Computed values

formula, case, functional, remark, quadrupole coupling C_Q of ¹⁷O [MHz], field-gradient asymmetry η
melt-quenched amorphous InGaZnO4 (quench rate 3 K/ps), "O atom (bonded to 3 Ga at 1.90 to 1.98 Å), non-defective cell, melt-quench realization 3", DFT-r2SCAN, such values missed their lab check; a learned potential made the glass, 3.39, 0.65